DFT results

- rhombohedral HgPb3S3Se in R3m: DFT-PBEsol (remark: doubtful) me* 0.22 m_0
- monoclinic Mg3Cd2HgTe6 in Cm, +1.5% uniaxial strain along [100]: DFT-HSE06 average volume per atom 34.7 A^3/atom